formula & space group & system & functional & remark & defect formation energy [eV] \\
\hline
ZrTi3NbN5 & R3m & neutral niobium on the zirconium site, 40-atom cell, from the pure elements & hybrid DFT (HSE06) & doubtful: it includes the strain energy of another functional's geometry & 1.11 \\
TiRu3O8 & P2/m & neutral ruthenium-site vacancy (site 1 of 2), 48-atom cell, from the pure elements & SevenNet-0 (machine-learned potential) & - & 2.51 \\
Na4TiO4 & P-1 & neutral Na vacancy (site 1 of 4), 36-atom cell, from the pure elements & r2SCAN+rVV10 & doubtful: it includes the strain energy of another functional's geometry & 4.39 \\
IrNi3Si2 & Pmc2_1 & neutral silicon-site vacancy (next to 1 Ir and 8 Ni), 24-atom cell, from the pure elements & DFT-PBEsol & - & 3.42 \\
Ba2PdAu6Si & R-3m & neutral barium self-interstitial, 30-atom cell, from the pure elements & WC & doubtful: it includes the strain energy of another functional's geometry & -0.19 \\
Sr2Cu4GeAs3 & P-4m2 & neutral Cu vacancy (site 3 of 3), 30-atom cell, from the pure elements & DFT (r2SCAN) & - & 0.53 \\
Ti3Co2Ga3 & P31m & neutral gallium on the titanium site, 24-atom cell, from the pure elements & DFT (LDA) & doubtful: it includes the strain energy of another functional's geometry & 1.45 \\
VCoSi & R-3m & neutral vanadium self-interstitial, 24-atom cell, from the pure elements & MACE-MPA-0+D3(BJ) (machine-learned potential) & - & -0.94 \\
Ba3CaAu & Pm-3m & neutral barium self-interstitial, 35-atom cell, from the pure elements & hybrid DFT (HSE06) & doubtful: it includes the strain energy of another functional's geometry & -0.10 \\
Na6OTe2 & P-3m1 & neutral tellurium self-interstitial, 27-atom cell, from the pure elements & AM05 & doubtful: it includes the strain energy of another functional's geometry & 1.21 \\
GeSiC & P1 & neutral germanium-site vacancy (site 1 of 4), 48-atom cell, from the pure elements & hybrid DFT (HSE06) & doubtful: it includes the strain energy of another functional's geometry & -0.64 \\
Ca2YAu3 & Cmmm & neutral Au-on-Y antisite, 24-atom cell, from the pure elements & DFT (r2SCAN) & - & 0.53 \\
Pb3CdSSe3 & P1 & neutral hydrogen at an interstitial site, 32-atom cell, from the pure elements & DFT (r2SCAN) & - & 1.43 \\
PdZn2F6 & P-31m & neutral hydrogen at an interstitial site, 27-atom cell, from the pure elements & WC & doubtful: it includes the strain energy of another functional's geometry & -0.39 \\
Y5Bi4Se & I4/m & neutral yttrium-site vacancy (next to 4 Bi and 2 Se), 30-atom cell, from the pure elements & hybrid DFT (HSE06) & doubtful: it includes the strain energy of another functional's geometry & 2.42 \\
Ti3Nb3Ir2 & Pmm2 & neutral iridium-site vacancy (site 1 of 2), 32-atom cell, from the pure elements & BEEF-vdW & doubtful: it includes the strain energy of another functional's geometry & 5.15 \\
ordered InP0.25As0.75 & R-3m & neutral phosphorus-site vacancy, 32-atom cell, from the pure elements & DFT-PBEsol & - & 0.41 \\
Y2Sc2In3N7 & C2/m & neutral yttrium-site vacancy, 42-atom cell, from the pure elements & SOGGA11 & doubtful: it includes the strain energy of another functional's geometry & 9.40 \\
ZrPt6Ag & P4/mmm & neutral platinum-site vacancy (next to 4 Ag and 8 Pt), 32-atom cell, from the pure elements & DFT (r2SCAN) & - & 1.45 \\
Cu6InO8Cl & Fm-3m & neutral copper-site vacancy, 32-atom cell, from the pure elements & DFT-PBEsol & - & 2.49 \\
Zr2InC & R-3m & neutral Zr-on-In antisite, 52-atom cell, from the pure elements & r2SCAN+SOC & - & 1.62 \\
W2B & I4/mcm & neutral boron-site vacancy, 24-atom cell, W-rich & DFT-PBEsol & - & 1.14 \\
La8SiGe5 & I-4 & neutral La interstitial, 28-atom cell, from the pure elements & DFT (LDA) & doubtful: it includes the strain energy of another functional's geometry & 1.28 \\
HfPtPdCu & I-4m2 & neutral palladium on the platinum site, 32-atom cell, from the pure elements & hybrid DFT (HSE06) & doubtful: it includes the strain energy of another functional's geometry & 0.52 \\